Simulation summary

tetragonal Au4Ho (No. 87); r2SCAN; Vzz at the Au nucleus -8.23 ×10²¹ V/m²; electric field gradient asymmetry η at the gold nucleus 0.61; unsigned quadrupole coupling constant (QCC) of Au 109 MHz; maximum gold nuclear quadrupole resonance (NQR) frequency 57.7 MHz
orthorhombic La2PtZn (No. 38); r2SCAN; Vzz at the Pt nucleus 26.6 ×10²¹ V/m²; electric field gradient asymmetry η at the platinum nucleus 0.04
tetragonal BaIn5Ir (No. 123); r2SCAN; Vzz at the Ir nucleus -1.59 ×10²¹ V/m²; electric field gradient asymmetry η at the iridium nucleus 0.00
monoclinic Ca8GaMg2 (No. 12); r2SCAN; Vzz at the Mg nucleus -0.25 ×10²¹ V/m²; electric field gradient asymmetry η at the magnesium nucleus 0.04; unsigned quadrupole coupling constant (QCC) of Mg 1.19 MHz; maximum magnesium nuclear quadrupole resonance (NQR) frequency 0.356 MHz; electric field gradient asymmetry η at the gallium nucleus 0.46
triclinic AuH3Pd6 (No. 1); r2SCAN; Vzz at the Au nucleus 0.91 ×10²¹ V/m²; electric field gradient asymmetry η at the gold nucleus 0.84; unsigned quadrupole coupling constant (QCC) of Au 12.0 MHz; maximum gold nuclear quadrupole resonance (NQR) frequency 6.67 MHz
monoclinic La2Ni2Y3 (No. 12); r2SCAN; Vzz at the La nucleus -10.0 ×10²¹ V/m²; electric field gradient asymmetry η at the lanthanum nucleus 0.54; unsigned quadrupole coupling constant (QCC) of La 49.9 MHz; maximum lanthanum nuclear quadrupole resonance (NQR) frequency 10.4 MHz; Vzz at the Ni nucleus -5.12 ×10²¹ V/m²; electric field gradient asymmetry η at the nickel nucleus 0.86
monoclinic ordered Y2In0.5Ga0.5 (No. 11); r2SCAN; Vzz at the In nucleus -7.35 ×10²¹ V/m²; electric field gradient asymmetry η at the indium nucleus 0.57; unsigned quadrupole coupling constant (QCC) of In 137 MHz; maximum indium nuclear quadrupole resonance (NQR) frequency 22.3 MHz; Vzz at the Ga nucleus 5.28 ×10²¹ V/m²; electric field gradient asymmetry η at the gallium nucleus 0.98
tetragonal AuIn3Y (No. 107); r2SCAN; Vzz at the Au nucleus -2.28 ×10²¹ V/m²; electric field gradient asymmetry η at the gold nucleus 0.00; unsigned quadrupole coupling constant (QCC) of Au 30.1 MHz; maximum gold nuclear quadrupole resonance (NQR) frequency 15.1 MHz
monoclinic Al4Au2Sr3 (No. 12); r2SCAN; Vzz at the Au nucleus -12.8 ×10²¹ V/m²; electric field gradient asymmetry η at the gold nucleus 0.65; unsigned quadrupole coupling constant (QCC) of Au 169 MHz; maximum gold nuclear quadrupole resonance (NQR) frequency 90.4 MHz
rhombohedral AuBPt2 (No. 160); r2SCAN; Vzz at the Au nucleus -18.0 ×10²¹ V/m²; electric field gradient asymmetry η at the gold nucleus 0.00; unsigned quadrupole coupling constant (QCC) of Au 238 MHz; maximum gold nuclear quadrupole resonance (NQR) frequency 119 MHz
monoclinic Ca6NZn2 (No. 14); r2SCAN; Vzz at the Zn nucleus -0.84 ×10²¹ V/m²; electric field gradient asymmetry η at the zinc nucleus 0.91; unsigned quadrupole coupling constant (QCC) of Zn 2.47 MHz; maximum zinc nuclear quadrupole resonance (NQR) frequency 0.662 MHz; Vzz at the N nucleus -0.30 ×10²¹ V/m²; electric field gradient asymmetry η at the nitrogen nucleus 0.41
Cs5Au2Po (I4/mcm); r2SCAN; Vzz at the Au nucleus -12.3 ×10²¹ V/m²; electric field gradient asymmetry η at the gold nucleus 0.70; unsigned quadrupole coupling constant (QCC) of Au 163 MHz; maximum gold nuclear quadrupole resonance (NQR) frequency 87.9 MHz
LaMgPt2Zn2 (P-3m1); r2SCAN; Vzz at the Pt nucleus 20.5 ×10²¹ V/m²; electric field gradient asymmetry η at the platinum nucleus 0.00
orthorhombic Ca2LaPd (No. 63); r2SCAN; Vzz at the Ca nucleus -1.08 ×10²¹ V/m²; electric field gradient asymmetry η at the calcium nucleus 0.68; unsigned quadrupole coupling constant (QCC) of Ca 1.06 MHz; maximum calcium nuclear quadrupole resonance (NQR) frequency 0.217 MHz; Vzz at the La nucleus 1.21 ×10²¹ V/m²; electric field gradient asymmetry η at the lanthanum nucleus 0.09
monoclinic Ag8AuZn2 (No. 12); r2SCAN; Vzz at the Au nucleus -7.21 ×10²¹ V/m²; electric field gradient asymmetry η at the gold nucleus 0.26; unsigned quadrupole coupling constant (QCC) of Au 95.4 MHz; maximum gold nuclear quadrupole resonance (NQR) frequency 48.2 MHz
orthorhombic HfIn3Ir2Y2 (No. 38); r2SCAN; Vzz at the Ir nucleus 25.5 ×10²¹ V/m²; electric field gradient asymmetry η at the iridium nucleus 0.65; unsigned quadrupole coupling constant (QCC) of Ir 504 MHz; maximum iridium nuclear quadrupole resonance (NQR) frequency 269 MHz